First-principles data

1. As₂CsNaPt (C2/c, No. 15), neutral vacant As site, supercell of 30 atoms: r2SCAN+D3(BJ)-ATM net magnetic moment of the simulation cell (spin only) 1 μ_B, maximum site-projected spin moment 0.148 μ_B
2. AgTi₂ (100) surface (I4/mmm, No. 139), slab thickness = 4.4 Å: HSEsol work function φ 3.7 eV
3. La4Y4Sc (I4/mmm), (001) surface, 7.6 Å film: MACE-MPA-0 (machine-learned potential) surface energy σ 0.8 J m⁻²
4. Mn6Ga5Al (Cmmm): DFT-r2SCAN a 3.797 Å, lattice constant b 11.39 Å, c lattice constant 7.486 Å, volumetric mass density 7.234 g/cm³, mean NN distance 2.661 Å, smallest interatomic separation 2.654 Å
5. Ag₂Mg₄Pd (R3̄m, No. 166), Cd-for-Ag substitution, on 1 of 8 sublattice sites: DFT-PBEsol average DOS within approximately ±0.4 eV of the Fermi level 0.320 states/eV per atom
6. CoPtSe₄ (C2/m, No. 12), ultrathin sheet, 1 monolayer: r2SCAN+rVV10 mean NN distance 2.394 Å, vertical distance between the top and bottom atoms 2.771 Å, a 3.491 Å, lattice constant b 6.069 Å
7. Au₄Ge₃Sr₂Zn (P4̄m2, No. 115), neutral C at an interstitial site, supercell of 30 atoms: DFT-HSE06 average DOS within approximately ±0.4 eV of the Fermi level 0.325 states/eV per atom
8. CdPb₃SnTe₅ (Cm, No. 8): DFT-PBEsol (remark: doubtful: it relaxed to a cell whose proportions differ from the given one's by over 8%) calculated direct band gap 0.473 eV
9. CdGeP₂ chalcopyrite, Ni-for-Ge substitution, on 1 of 8 sublattice sites: r2SCAN+rVV10 ΔE_sub 1.3 eV
10. MnCo2CuN (P2/m), Ni substituting for Cu, 1 in 6: DFT-r2SCAN ΔE_sub -0.1 eV
11. MnCoO4 (C2/m): PBEsol+DMFT largest persistent d-electron local moment in the paramagnet 2.911 μ_B, largest instantaneous d-shell magnetic moment 3.132 μ_B
12. FeNiSe₄ (C2/m, No. 12), ultrathin sheet, number of layers: 2: rVV10 average DOS within approximately ±0.2 eV of the Fermi level 0.596 states/eV per atom, spin polarization near the Fermi level -45.68 %, maximum site-projected spin moment 1.577 μ_B
13. Fe₇W₆ μ phase (101̄1) surface, slab thickness = 4.0 Å: DFT-r2SCAN total magnetic moment per atom 1.5 μB per atom
14. Cd₃N₆Ta₂Zn (C2/m, No. 12): vdW-DF-C09 (remark: doubtful: it includes the strain energy of another functional's geometry) energy relative to the composition-weighted average of Cd₂TaN₃ and Zn₂TaN₃ in their C2/m forms 20.25 meV atom⁻¹
15. Cl₂KTl (Fm3̄m, No. 225): PET-OMat-S (machine-learned potential) min. optical phonon freq. at Γ (imag. as negative) 45.04 1/cm
16. O₄TiV (110) surface (I4₁md, No. 109), slab thickness = 11.4 Å: DFT-HSE06 (remark: doubtful: it includes the strain energy of another functional's geometry) surface energy σ 0.6 J m⁻²
17. CdF₆Zr (Fm3̄m, No. 225), neutral F self-interstitial, supercell of 32 atoms: DFT-HSE06 (remark: doubtful: the cells may be in different spin or electronic states, so their differences needn't come from the stated change) calculated largest energy gap near the Fermi level 5.382 eV, calculated HOMO-LUMO energy gap ΔEHL 2.851 eV
18. CoPd₃ (100) surface (I4/mmm, No. 139), slab thickness = 3.8 Å: DFT (LDA) average DOS within approximately ±0.2 eV of the Fermi level 1.505 states/eV per atom, spin polarization near the Fermi level -71.32 %, maximum site-projected spin moment 2.110 μ_B
19. CsCl-type AlRu, Hf-for-Al substitution, on 1 of 16 sublattice sites: LAK (remark: doubtful: it includes the strain energy of another functional's geometry) ΔE_sub -0.5 eV
20. MgCd4SeTe4 (Cm), neutral H interstitial, 30-atom cell: WC (remark: doubtful: the moment doesn't fit the electron count, so bands are partly filled on this k-mesh) calculated largest energy gap near the Fermi level 0.683 eV, calculated HOMO-LUMO energy gap ΔEHL 0.000 eV
21. SSe₉Zr₅ (Cm, No. 8): r2SCAN+D3(BJ) (remark: doubtful) electron effective mass 0.54 m_e
22. Cd4ZnSe5 (R3m), (11-20) surface, 6.3 Å film: DFT (LDA) (remark: doubtful: it includes the strain energy of another functional's geometry) surface energy σ 0.4 J m⁻²
23. As₂In₄PSb (P4̄2m, No. 111), neutral vacant P site, supercell of 32 atoms: SOGGA calculated HOMO-LUMO energy gap ΔEHL 0.000 eV
24. AlNi₂Ti₂ (P4/mbm, No. 127): DFT-HSE06 average DOS within approximately ±0.2 eV of the Fermi level 0.401 states/eV per atom
25. PbTe3 (P4/nmm), Al substituting for Pb, 1 in 8: DFT (LDA) ΔE_sub 0.1 eV
26. AgAu₅Zn₄ (P4/mmm, No. 123), Mg-for-Zn substitution (8-fold site), on 1 of 16 sublattice sites: DFT-r2SCAN a 3.076 Å, c lattice constant 16.98 Å, mean distance between the dopant and its 8 nearest neighbours 2.779 Å, ΔV/V (per-atom volumes) 0.553 %
27. Ir3CuAl4 (P4/mmm), (110) surface, 6.3 Å film: DFT-r2SCAN average DOS within approximately ±0.2 eV of the Fermi level 0.461 states/eV per atom
28. N₆Nb₅Zr (R32, No. 155), neutral O at an interstitial site, supercell of 48 atoms: DFT-r2SCAN average DOS within approximately ±0.4 eV of the Fermi level 0.279 states/eV per atom
29. pyrite-type CdO₂, F-for-O substitution, on 1 of 16 sublattice sites: DFT-PBEsol calculated largest energy gap near the Fermi level 1.357 eV, calculated HOMO-LUMO energy gap ΔEHL 0.000 eV
30. Mg₃Pd₂RuSn₃ (P6̄2m, No. 189), Bi-for-Sn substitution, on 1 of 9 sublattice sites: r2SCAN+rVV10 (remark: doubtful: it includes the strain energy of another functional's geometry) ΔE_sub 0.6 eV
31. Ca₂Ge₂Pt (C2/m, No. 12), neutral Ge antisite on the Pt site, supercell of 30 atoms: DFT-PBEsol average DOS within approximately ±0.4 eV of the Fermi level 0.385 states/eV per atom
32. CrS₆V₂ (C2/m, No. 12): HSE06+D3(BJ) (remark: doubtful: it includes the strain energy of another functional's geometry) formation energy -1.0 eV atom⁻¹